Computed values

second transition state in the aqueous cleavage of the Si-H bond of Si(GeH3)(OH)2-H (a cluster model of SiGe) by water, 3 further explicit waters, in pure water, associative path; at this point: Si-H breaks and H transfer | B3LYP-D4/C-PCM | Si-H distance (bond to the leaving group): 1.711 Å | magnitude of the imaginary frequency: 998 cm-1
GaP(001)-(2×2), H-covered, reaction Mg(C5H5)2(g) + H* → MgC5H5* + C5H6(g) (exchange with a surface group; the molecule's C atom bonds to the surface group's H atom, and the rest of the molecule stays on the surface) at a surface P atom, one H atom per surface dimer, 1.18 nm² supercell | r²SCAN+rVV10 (remark: not checked against measurements) | adsorption energy before reaction (negative if bound): -0.73 eV | reaction energy (from the separated reactants to the separated products): 0.17 eV | reaction energy (from the separated reactants to the adsorbed products, before desorption): -0.26 eV | desorption energy of the gaseous product: 0.43 eV
bare W(100), one impact of a neutral 8 eV He atom, incident along the normal, on a line that passes 1.81 Å from W at the top and 1.89 Å from W at the top, slab at 0 K, at the moment of the greatest force on the projectile | PBEsol on r²SCAN geometries (remark: not checked against measurements; one trajectory, not a mean) | potential energy (relative to the slab at rest and the projectile far away): 6.98 eV
tetragonal (P42/nmc) Hf0.5Zr0.5O2 with Eu on 6.25% of the cation sites and compensating vacancies on 1.56% of the O sites, stress-free, one quasi-random Hf15Zr15Eu2O63 cell | r²SCAN+rVV10 (remark: not checked against measurements) | shortest edge of the pseudocubic cell: 5.098 Å | middle edge of the pseudocubic cell: 5.104 Å | longest edge of the pseudocubic cell: 5.179 Å
a-SiN:H with 20 at.% H (Si44N62H26 model), reaction Si-H + H2O → Si-OH + H2 of one molecule with one Si-H bond, for a single site chosen for its low-energy product, bond length 1.48 Å, the Si under attack bound to 1 H and 3 N and the departing H to 1 Si | r²SCAN on r²SCAN+rVV10 geometries (remark: the same calculation in r2SCAN+rVV10 missed its lab check on reaction energies; the glass is a bond-switching model) | reaction energy (from the free gas and the empty glass, with the by-product removed to the gas, negative if favourable): -1.35 eV
bare (110)-oriented molybdenum surface, C atom (bonded to 3 H and C; one of 3 alike) of intact adsorbed AlEt3, surface concentration Γ = 0.89 nm⁻² | RPBE ΔSCF on r²SCAN+rVV10 geometries (remark: not checked against measurements; at best metastable, as a reacted form is lower) | core-level C 1s binding-energy shift (relative to C bonded to 3 H and C in gaseous AlEt3, after adding the adsorbate-free surface's work function): -1.24 eV
AlN(10-10) with NH2 and H coadsorbed one per site on all first-layer Al and N atoms respectively, band of the antisymmetric N-H stretch of NH2 bonded to Al and Hf (one mode per cell) at the reacting site after the step N-H* + HfCl4 → N-HfCl3* + HCl, supercell cross-section 0.9 nm² | PBEsol (remark: the product may have lower forms) | harmonic wavenumber: 3390 cm-1
gas-phase EI fragmentation TeF4 + e⁻ → [TeF3]⁺ + F + 2e⁻ | CCSD(T)//ωB97X-D3(BJ) (remark: not checked against measurements) | thermochemical threshold energy at 0 K: 12.83 eV
surface reaction RhF6(ads) + SiH3(ads) → RhF5(ads) + SiH3F(ads) on the Si-terminated (011) surface of MnP-type RhSi (lattice parameters b < a < c) | RPBE//rev-vdW-DF2 (remark: only an estimate, as no saddle converged) | activation barrier from the separately adsorbed reactants: 0.56 eV
gas-phase dissociative ionization e⁻ + HNsBu2 → NsBu2⁺ (rearranged) + H + 2 e⁻, parent molecule: di-sec-butylamine | r²SCAN-D4//ωB97X-D3(BJ) | thermochemical threshold energy at 0 K: 8.30 eV
Cl_i defect in amorphous In-Ga oxide, cation ratio In:Ga = 1:1, site where the -1 charge state is a chloride anion, Cl coordinated to one Ga at 2.51 Å and two In at 2.74 and 2.79 Å, E_F at the conduction band edge, with respect to 1/2 Cl2 | HISS (remark: a learned potential made the glass; not checked against measurements; one site in one model) | formation energy (charge -1): -0.63 eV
otherwise H-passivated Si(001)-(2×1) surface, band of the bend of SiH bonded to two Si (the higher in wavenumber of 2 such; one mode per cell) at the reacting site after the step Cl* + H* → HCl(g) (with both atoms from the first of two neighbouring top atoms that aren't dimerised (SiH-Cl and SiH-H); each site atom also has an outer H), supercell cross-section 2.4 nm² | r²SCAN+rVV10 (remark: not checked against measurements; this method's intensities are noisy on Si and Ge, and weak ones by twofold or more; the product may have lower forms) | infrared intensity (per cell, field normal to the surface): 0.0 km/mol
perovskite CaTiO3 with 1 Al for Ti and 1 interstitial H in 8 formula units, lowest arrangement found, stress-free, space group P1 | r²SCAN+rVV10 (remark: not checked against measurements) | share of O in the valence band edge: 0.94 | share of Ti in the conduction band edge: 0.95
Si-Si bond oxidation by peracetic acid in water (Si cluster model SiH(SiH3)2-SiH3), 3 additional explicit water molecules, 1 M etchant, single-step oxidation | PBE0-D3(BJ)/SMD//B3LYP-D4 (remark: this method missed its lab check) | Gibbs energy barrier at 25 °C (largest rise from the reactants or any minimum reached first): 95.0 kJ/mol | log10 of the Eyring rate per bond in s⁻¹ (25 °C, 1 mol/L of etchant): -3.8
rutile TiO2 with 2 Ti replaced by Al and 1 oxygen vacancy in a supercell of 16 formula units, most stable configuration found, fully relaxed cell | r²SCAN+rVV10 (remark: not checked against measurements) | energy relative to 0.875 rutile TiO2 + 0.063 corundum Al2O3: 97.3 meV per formula unit
HfO2(-111) (monoclinic, hydroxylated, 2.3 terminal OH nm⁻² + 2.3 bridging OH nm⁻²), C atom (in C3H5O2; bonded to 3 H and C) of reacted EtCOOH (split into C3H5O2 (on Hf) and H (on O)), surface concentration Γ = 0.76 nm⁻² | r²SCAN+rVV10 (remark: other products may be lower) | bond length C-H: 1.09 Å | bond length C-C: 1.52 Å | height above the adsorbate-free surface's top heavy atom: 2.3 Å